Calculated properties

formula & symmetry & theory & volume [A^3/atom] \\
\hline
SrPH & #11 & r2SCAN meta-GGA & 21.0 \\
SrCuScTe3 & P21/m & r2SCAN+rVV10 & 28.5 \\
ZnY$_{2}$B$_{2}$ & Cmmm, no. 65 & r2SCAN meta-GGA & 16.6 \\
Ca$_2$HfNbAs$_4$ & #10 & r2SCAN meta-GGA & 22.0 \\